Simulation summary

Within LDA on r2SCAN+rVV10 geometries, an unsupported (101) nanosheet comprising 6 cationic layers of orthorhombic Pca21-HfO<sub>2</sub> (c-axis polarization, per 36 Å² cell: 1 extra F⁻ on the positive side, 1 F in place of O on the negative side) (remark: not checked against measurements; the bare film is only metastable) is found to have a surface charge-pair formation energy E<sub>f</sub> with respect to the clean film (per pair, HF in, H<sub>2</sub>O out, favorable if negative) of -4.272 eV.

an unsupported (001) nanosheet comprising 8 cationic layers of orthorhombic Pca21-ZrO<sub>2</sub> (c-axis polarization, per 27 Å² cell: 1 extra F⁻ on the positive side, 1 F in place of O on the negative side) was studied in PBEsol on r2SCAN+rVV10 geometries (remark: not checked against measurements; rough, as the bare film leaves this phase), where its surface charge-pair formation energy E<sub>f</sub> with respect to the clean film (per pair, HF in, H<sub>2</sub>O out, favorable if negative) equals -1.166 eV.